Computed values

Task: estimate the DFT-HSE06 result for Ir₂CuTa (Fm3̄m, no. 225).
Answer: ν_VRH 0.339

Q: What does DD-r2SCANH give for CsMgSb (P4/nmm, no. 129)?
A: The calculated VBM–CBM gap is 1.70 eV.

Q: What does rVV10 give for laitakarite (Bi4Se3) (R-3m) (+3% biaxial strain in the (0001) plane)?
A: The strain-induced change in total energy is 11.19 meV atom⁻¹ and the mean in-plane stress σ∥ (positive = tensile) is 1.890 GPa.

Task: estimate the DFT-HSE06 result for CaLaPtCu (P3m1, no. 156).
Answer: calculated VBM–CBM gap 0.00 eV

Q: What does DFT-PBEsol give for TiNbCN (R3̄m, no. 166) (remark: without LO-TO splitting)?
A: The highest Γ-point phonon frequency is 684 1/cm.

Task: estimate the evGW0@r2SCAN result for HfGeO₄ (Cmmm, no. 65) (under biaxial strain of +3% in the (001) plane).
Answer: calculated VBM–CBM gap 3.75 eV

Task: estimate the DFT-PBEsol result for KLi₆AsO₆ (R3̄m, no. 166).
Answer: electron band mass 0.50 mₑ

Q: What does BEEF-vdW give for BN (Fmm2) (+3.6% shear strain between [001] and [010]) (remark: doubtful: it relaxed to a cell whose proportions differ from the given one's by over 8%)?
A: The wavenumber of the lowest-lying optical phonon at the Brillouin zone centre (negative if imaginary) is 764.8 1/cm.